With PBE0-D3(BJ)//ωB97X-D3(BJ), we obtain for the gas-phase dissociation NiCl2(NCMe) → NiCl(NCMe) + Cl (NCMe: acetonitrile) (remark: not checked against measurements) a dissociation energy at 0 K of 3.00 eV.
Calculations on H loss from adsorbed N₂H₄ to give NH₂NH* and H* on Mo(110) after preadsorption of 2.3 C5H5 per nm² (1.75 nm² cell) with r2SCAN+rVV10//rev-vdW-DF2 (remark: the same calculation in rev-vdW-DF2 missed its lab check on clean surfaces' barriers; the barrier may be too high, as the path starts above the reactants' lowest state; any barrier to entering the layer is left out) yield an apparent activation energy relative to the gas-phase reactant of -0.77 eV.
With optB88-vdW//rev-vdW-DF2, we obtain for an atomic Cl adlayer on the Si-terminated ZrSi₂(021) surface (c < a < b) (0.92 nm² cell) (remark: not checked against measurements) an E_form per adsorbate (mean, 1.1 nm⁻², Cl₂(g) reference) of -2.54 eV, an E_form per adsorbate (mean, 3.3 nm⁻², Cl₂(g) reference) of -2.50 eV, an E_form per adsorbate (mean, 4.4 nm⁻², Cl₂(g) reference) of -2.36 eV, an E_form per adsorbate (mean, 5.5 nm⁻², Cl₂(g) reference) of -2.25 eV and an E_form per adsorbate (mean, 6.6 nm⁻², Cl₂(g) reference) of -2.19 eV.
With PBEsol ΔSCF on r2SCAN+rVV10 geometries, we obtain for an F atom (in F4S, which has no bond to the surface; bonded to S; accepting an H bond from O; one of 2 alike) of reacted SF6 (split into F4S (with no bond to the surface) and 2 × F (on Ti)) on TiN(111) covered by 2/3 ML O + 1/3 ML OH, both on the N sites that continue the bulk lattice (coverage 1.08 per nm²) (remark: not checked against measurements; an idealized termination; other products may be lower; a charge-transfer final state, so the main line may lie higher) a ΔBE(F 1s) vs. F bonded to S in SF₆(g) (adsorbate-free surface work function Φ added) of -5.82 eV.
Calculations on oxidation by aqueous H₂O₂ of the Ge–H bond in SiGe modeled as a Ge(SiH₃)₂(OH)–H cluster (3 further explicit waters, etchant at 1 mol/L, one-step oxidation) with r2SCAN-D4/SMD//B3LYP-D4 (remark: this method missed its lab check; B3LYP-D4 and ωB97M-V disagree, so the saddle may be misplaced; ωB97M-V's barriers for Ge and SiGe are far above those from measured etch rates) yield a ΔG‡(25 °C, largest rise from reactants or any earlier minimum) of 77.3 kJ/mol and a log10 k (Eyring, per bond, k in s⁻¹, 25 °C, 1 M etchant) of -0.8.
Calculations on S⁻ production by DEA to gas-phase WO₂S with WO₂ as the neutral fragment with CCSD(T)//ωB97X-D3(BJ) (remark: not checked against measurements) yield an E_th (thermochemical, 0 K) of 2.37 eV.
Calculations on aqueous [SbF(OH)3]⁻ (seesaw, singlet) with B3LYP-D4/C-PCM with no outer waters yield an oxygen–hydrogen bond length for the most positive hydrogen of 0.972 Å, an E_ZPE of 103.3 kJ/mol and a CN_Sb of 4.
Calculations on gaseous GeMe3 with PBE0-D3(BJ) yield a magnitude of the dipole moment of 0.63 D, a HOMO level of -5.24 eV, a computed H-L gap of 3.33 eV, a vibrational zero-point energy of 285.1 kJ/mol, a S°(298 K) of 354 J/(mol K) and a harmonic IR peak position of the most intense band of 840 cm^-1.
With HISS, we obtain for missing O atom with 2 H atoms added, near the boundary of amorphous Al₂O₃ on amorphous InGa₃Zn₂O₈ (1.1 Å into the amorphous InGa3Zn2O8 from interface 1) (remark: one site in one model; a lower structure may be missing; the passivant doesn't stay bonded at the defect; includes a wider rearrangement of the stack; not checked against measurements) an energy required to remove 2 H as free atoms, with E_F at the VBM of amorphous InGa₃Zn₂O₈ of 11.10 eV and a total binding energy with respect to 2 isolated H atoms (positive = stable), Fermi level at the middle of the a-InGa₃Zn₂O₈ band gap of 7.29 eV.
Calculations on an intermediate in the gas-phase exchange of ligands between MoO₂I₂ and AlH₃ to give MoH(O)₂I and AlH₂I (singlet, with both the old and the new bonds) with ωB97X-D3(BJ) yield an interatomic distance R(Mo-I) for the bond cleaved during the reaction of 2.80 Å, a Mayer bond order for the molybdenum–iodine bond that undergoes cleavage in the reaction of 0.71, an interatomic distance R(Al-H) for the bond cleaved during the reaction of 1.71 Å, a Mayer bond order for the aluminum–hydrogen bond that undergoes cleavage in the reaction of 0.39, a distance between the Mo and H atoms that become bonded in the reaction of 1.81 Å and a Mayer bond order of the Mo–H bond formed in the reaction of 0.50.
Calculations on the reaction Ru(dmbd)(CO)3 → Ru(dmbd)(CO)2* + CO* (dissociative adsorption; dmbd = 2,3-dimethylbutadiene) on (2×2) oxygen-covered Ru(0001) surface at 1/4 monolayer coverage in hcp sites (1.01 nm² cell) with RPBE//r2SCAN+rVV10 (remark: r2SCAN+rVV10 missed its lab check on barriers) yield an activation energy with respect to the adsorbed reactant of 0.59 eV, a relative energy of the transition state (zero = separated reactants) of 0.32 eV and a reverse activation energy of 0.71 eV.
With r2SCAN+rVV10, we obtain for B₂H₆ bound to hydroxylated monoclinic ZrO₂(1̄11), areal density of bridging OH 4.5/nm² (coverage 0.75 per nm², intact) (remark: at best metastable, as a reacted form is lower in r2SCAN+rVV10) a distortion energy of the surface on adsorption of 0.02 eV, an adsorbate deformation energy of 0.02 eV, an interaction energy of the deformed adsorbate and surface of -0.58 eV and an E_ads,nl (nonlocal dispersion part of the adsorption energy) of -0.24 eV.
With RPBE on rev-vdW-DF2 geometries, we obtain for one Ti atom on a free-standing 1H-TaS₂ monolayer with a top-bottom S vacancy pair at the closest possible separation (remark: the same calculation in r2SCAN+rVV10 missed its lab check) a binding energy at the global-minimum site with respect to the free atom, positive if bound of 5.40 eV, a transition-state energy for penetration relative to the free atom of -2.31 eV, an energy at the most stable site relative to an adatom on the pristine sheet of 0.39 eV and an energy of the penetration transition state referenced to the adatom on the pristine sheet of 3.48 eV.
Calculations on the gas-phase reaction Al(N(CH3)2)2Cl → Al(N(CH3)2)Cl + N(CH3)2 with a collision-limit estimate on CCSD(T)//PBE0-D3(BJ) with Lindemann falloff (remark: not checked against measurements) yield a log10 of the upper-bound rate coefficient in s⁻¹ (300 °C, 100 Pa N₂ buffer gas) of -15.1.
With binary-encounter-Bethe (BEB) theory on Hartree-Fock orbitals with an ωB97M-V threshold, we obtain for gaseous BS (name: boron monosulfide) (remark: not checked against measurements) a total electron-impact ionization cross section at the peak of 5.41 Å² and a position of the maximum in the electron ionisation cross-section of 62 eV.
With transition-state theory on r2SCAN+rVV10 (no better than guessing on published processes), we obtain for the initial uptake of bis(tert-butylimido)bis(dimethylamido)molybdenum after the inhibitor bis(dimethylamino)dimethylsilane (100 Pa; a layer with a one-molecule gap in each cell wherever it stays) on clean TiN(100) vs. a-Al₂O₃ with 7.2 OH/nm² (precursor at 10 Pa) (remark: this method missed its lab check on sticking probabilities; first steps on ideal surfaces, not a film's selectivity; one patch of a glass that a learned potential made; the slab has a lower form; this approach missed its lab check on selectivity; uptake on TiN(100) may be too high) a log10 of the uptake rate on TiN(100) over that on Al₂O₃ at 150 °C of 2.2.